HfCl4 adsorbed on a full inhibitor layer of pyridine (bound by pyridine → C5H4N* + ½ H2; 4.2 per nm²), less one molecule per cell, on clean Pt(111) (cell footprint 1.67 nm²) was studied in r2SCAN+rVV10 (remark: it binds more strongly between the inhibitors), where its shortest distance from the molecule's Hf to an inhibitor's C equals 2.64 Å, its height of the precursor's Hf above the undisturbed layer's top heavy atom equals 1.1 Å and its net Bader charge of the adsorbed molecule equals -0.15 e.